Simulation summary

* Sr₂RaSe₃ (#164), (11-20) in-plane biaxial strain of +2%, no out-of-plane cell relaxation: DFT-HSE06 calculated smallest direct gap 3.337 eV